1. β-HfNI, p-type carriers: HSE06+SOC Seebeck coefficient α for a doping density of 1e+18/cm³ at 600 K 527 uV/K, Seebeck coefficient α for a doping density of 1e+19/cm³ at 600 K 331 uV/K, Seebeck coefficient α for a doping density of 1e+20/cm³ at 600 K 153 uV/K, Seebeck coefficient α for a doping density of 1e+21/cm³ at 600 K 39 uV/K
2. Ba2BiSbO6 (Fm-3m), holes: r2SCAN+SOC Seebeck coefficient α for a doping density of 1e+18/cm³ at 600 K 695 uV/K, Seebeck coefficient α for a doping density of 1e+19/cm³ at 600 K 497 uV/K, Seebeck coefficient α for a doping density of 1e+20/cm³ at 600 K 300 uV/K, Seebeck coefficient α for a doping density of 1e+21/cm³ at 600 K 109 uV/K
3. α-HfNBr, p-type carriers: r2SCAN+SOC Seebeck coefficient α for a doping density of 1e+18/cm³ at 600 K 573 uV/K, Seebeck coefficient α for a doping density of 1e+19/cm³ at 600 K 375 uV/K, Seebeck coefficient α for a doping density of 1e+20/cm³ at 600 K 179 uV/K, Seebeck coefficient α for a doping density of 1e+21/cm³ at 600 K 41 uV/K
4. BiGeF₇ (P2₁), p-type carriers: HSE06+SOC Seebeck coefficient α for a doping density of 1e+18/cm³ at 600 K 627 uV/K, Seebeck coefficient α for a doping density of 1e+19/cm³ at 600 K 430 uV/K, Seebeck coefficient α for a doping density of 1e+20/cm³ at 600 K 238 uV/K, Seebeck coefficient α for a doping density of 1e+21/cm³ at 600 K 89 uV/K
5. Ba₂As₆O₁₁ (P1), n-type conduction: HSE06+SOC Seebeck coefficient α for a doping density of 1e+18/cm³ at 600 K -731 uV/K, Seebeck coefficient α for a doping density of 1e+19/cm³ at 600 K -533 uV/K, Seebeck coefficient α for a doping density of 1e+20/cm³ at 600 K -334 uV/K, Seebeck coefficient α for a doping density of 1e+21/cm³ at 600 K -130 uV/K
6. Cu2WS4 (P-42m), electrons: r2SCAN+SOC Seebeck coefficient α for a doping density of 1e+18/cm³ at 600 K -672 uV/K, Seebeck coefficient α for a doping density of 1e+19/cm³ at 600 K -474 uV/K, Seebeck coefficient α for a doping density of 1e+20/cm³ at 600 K -279 uV/K, Seebeck coefficient α for a doping density of 1e+21/cm³ at 600 K -115 uV/K
7. ZnSnAsP (Cc), p-type carriers: r2SCAN+SOC (remark: The undoped crystal's own electrons and holes change the coefficient by 10 μV/K or more up to 10¹⁸ per cm³ at 900 K, and the second set's often at heavier doping and lower temperature too. Those values hang on the gap, and on giving electrons and holes the same relaxation time. r2SCAN usually makes a gap too narrow. HSE06 gives these bands a gap of 1.14 eV) Seebeck coefficient α for a doping density of 1e+18/cm³ at 600 K 565 uV/K, Seebeck coefficient α for a doping density of 1e+19/cm³ at 600 K 371 uV/K, Seebeck coefficient α for a doping density of 1e+20/cm³ at 600 K 200 uV/K, Seebeck coefficient α for a doping density of 1e+21/cm³ at 600 K 80 uV/K
8. grumiplucite (Bi2HgS4) (C2/m), electrons: r2SCAN+SOC (remark: The undoped crystal's own electrons and holes change the coefficient by 10 μV/K or more up to 10¹⁸ per cm³ at 900 K, and the second set's often at heavier doping and lower temperature too. Those values hang on the gap, and on giving electrons and holes the same relaxation time. r2SCAN usually makes a gap too narrow. HSE06 gives these bands a gap of 1.35 eV) Seebeck coefficient α for a doping density of 1e+18/cm³ at 600 K -476 uV/K, Seebeck coefficient α for a doping density of 1e+19/cm³ at 600 K -284 uV/K, Seebeck coefficient α for a doping density of 1e+20/cm³ at 600 K -130 uV/K, Seebeck coefficient α for a doping density of 1e+21/cm³ at 600 K -20 uV/K